Computed values

We ran HSE06 on a (010)-oriented surface of Ge2SeTe (Cm, no. 8) (6.1 Å film) and found that its mean distance to the nearest neighbour is 2.541 Å, its distance between the film's outermost nuclei is 4.124 Å and its shortest distance between two atoms is 2.315 Å.
When the (10-10) surface of BaTaSe3 (P63/mmc) (12.3 Å film) is calculated with r2SCAN, the mean distance to the nearest neighbour is 2.756 Å, the distance between the film's outermost nuclei is 10.64 Å and the shortest distance between two atoms is 2.587 Å.
We ran HSE06 on a (100)-oriented surface of Li5CuO4 (C2/m, no. 12) (4.5 Å film) and found that its mean distance to the nearest neighbour is 1.752 Å, its distance between the film's outermost nuclei is 4.055 Å and its shortest distance between two atoms is 1.738 Å.
We ran HSE06 on a (10-10)-oriented surface of CsIBr2 (R-3m, no. 166) (11.1 Å film) and found that its mean distance to the nearest neighbour is 2.952 Å, its distance between the film's outermost nuclei is 9.798 Å and its shortest distance between two atoms is 2.631 Å.